First-principles data

DD-PBE0 on HSE06 geometries run on baddeleyite-type hafnium dioxide, lutetium-lanthanum pair (Lu_Hf–La_Hf), charge -1, spin 1/2, about C1 symmetry, nucleus: Hf with 7 O at 2.04 to 2.22 Å, 3.03 Å from the atom with the most spin (remark: this charge is never the stable one; the isotropic part lacks core polarization) finished: A_iso(¹⁷⁷Hf) = -6.60 MHz, dipolar ¹⁷⁷Hf hyperfine coupling constant T (A∥ = a_iso + 2T) = -0.33 MHz